Calculated properties

| crystal | symmetry | case | functional | remark | result |
|---|---|---|---|---|---|
| Si-I | - | C at a substitutional site paired with Sb at a substitutional site (C(Si)–Sb(Si)), net magnetization 0 μB (q = +1), 1 μB (q = 0) | r2SCAN + one-dimensional multiphonon theory with HSE06 coupling | the pair isn't bound at some charges; such values missed their lab check badly, and real capture can be far faster | hole capture cross section by direct multiphonon emission at 300 K for the defect in charge state 0 4.2e-16 cm² |
| attack of HF(aq) that breaks the Si–N bond of Si(NH2)2(OH)-NHSiH3 (a cluster representing silicon nitride) | - | extra explicit waters: 6, etchant: 1 M, mechanism: associative | PBE0-D3(BJ)/SMD//B3LYP-D4 | this method missed its lab check | Gibbs free energy of the reactant complex relative to the separated reactants at 25 °C -12.2 kJ mol⁻¹; ΔG‡(TS1) vs. separated reactants (Si–O formation, 25 °C) 20.7 kJ mol⁻¹; Gibbs free energy of the first intermediate (adduct) relative to the separated reactants at 25 °C 0.3 kJ mol⁻¹; ΔG(separated reactants → TS2) at 25 °C (H transfer) -1.2 kJ mol⁻¹; Gibbs free energy of the second intermediate (adduct) relative to the separated reactants at 25 °C -8.4 kJ mol⁻¹; relative Gibbs energy of the third transition state (hydrogen transfer, 25 °C, separated reactants = 0) -3.9 kJ mol⁻¹ |
| AlCl3* → AlCl2* + Cl* on Ir-precovered Al/Ir-terminated IrAl(110) (15.6 Ir/nm²) | - | slab cell with a surface area of 1.02 nm² | RPBE//rev-vdW-DF2 | the clean surface's value is doubtful | TS energy shift, covered minus clean surface, gas-referenced -0.06 eV |
| HfO2/SiO2 on Si(001) | - | O atom (bonded to 2 Si at 1.61 Å with an angle of 134°; 2.6 Å from the defect's centre; 1.3 Å into the amorphous SiO2 from the Si/SiO2 interface at the channel's upper face) at interstitial O (charge 0; 0.8 Å into the Si from the Si/SiO2 interface at the channel's upper face) in a stack | r2SCAN ΔSCF on HSE06 geometries | atoms' shifts narrowly missed their lab check; one small model of the interface | ΔEB(O 1s) relative to the same atom in the defect-free system 0.17 eV |
| cubic NiSi2 | Fm-3m | Pd interstitial (Pd(i)) | DFT (r2SCAN) | not checked against measurements; it pushes an atom of Ni off its site | dissolution energy of Pd, referenced to bulk Pd 1.78 eV |
| amorphous InGaO_x (In/Ga = 3/1) | - | O atom (bonded to 4 In at 2.18 to 2.35 Å), sample 6, generated by quenching, no defect introduced | LAK on r2SCAN geometries | such values missed their lab check; a learned potential made the glass; the sign means little, as η is near 1 | electric quadrupole coupling constant C_Q of the O-17 nucleus 2.29 MHz |
| the B20 CoSi(001) / 7 atomic planes of N-terminated rock-salt TaN(111) / B20 CoSi(001) junction | - | listed from the bottom up, matched at 5:12:5 surface cells, strained by up to 2.7%, each crystal's close-packed rows turned from the last one's by 7° then 7° | r2SCAN + Landauer transport | this method missed its lab check on sharp joins of pure metals; an idealized interface; sensitive to the Fermi level; a layer is distorted or partly rebuilt; sensitive to the cell, as the crystal has few channels | areal resistance 164 fΩ m²; Landauer–Büttiker conductance per unit area 0.005592 ×10¹⁵ S/m² |
| a-InGaZnO (In:Ga:Zn = 5:1:6) | - | O atom (bonded to 2 In and 1 Zn; 3.76 Å from the defect) at an O vacancy (charge 0; the missing O was bonded to 3 In and 1 Zn; nearest metals Zn at 1.6 Å, In at 2.1 Å, In at 2.3 Å, In at 2.8 Å and In at 2.9 Å) | LAK on r2SCAN geometries | such values missed their lab check; a learned potential made the glass | electric quadrupole coupling constant C_Q of the O-17 nucleus 5.04 MHz |